Computed values

| Crystal | Space group | System | observed | Functional | VBM depth below vacuum [eV] |
|---|---|---|---|---|---|
| BaAgBiS3 | P2_1/m | (001) slab, 8.8 Å thick film | - | optB88-vdW | 5.5 |
| SnGe | P63/mmc | (0001) surface, 7.1 Å film, hydrogen-capped | - | LDA | 4.5 |
| copper indium disulfide | Pnma | (100) slab, 12.8 Å thick film | CuInS2 (I-42d): ionisation energy = 5.05 eV | HSE06 | 6.5 |
| MgPbS2 | C2/m | (100) slab, 5.6 Å thick film | - | mBEEF | 5.0 |